r2SCAN gives ScIr₂B₂ (#139) a formation energy of -0.8 eV/atom.